{"compound": "Mo16AgAu", "space_group": "C2/m", "system": "-1.6% uniaxial strain along [100]", "method": "PET-MAD-S 1.6 (machine-learned potential)", "average volume per atom [Å^3/atom]": 16.0}
{"compound": "Al1 Cu3 Ni1", "space_group": "I4mm", "system": "7.5 GPa", "method": "SevenNet-0 (machine-learned potential)", "average volume per atom [Å^3/atom]": 11.7}